Calculated properties

formula  symmetry  functional  result
Ca₁₆FeSi₇O₃₂  P1, No. 1  DFT (r2SCAN)  mass density 3.37 g cm⁻³; signed distance to the hull of all other phases (positive above) 25 meV per atom; cohesive energy of the solid 6.09 eV/atom
Zr₂VAl₃  P6₃/mmc, No. 194  DFT (r2SCAN)  volume per atom 17.9 A^3/atom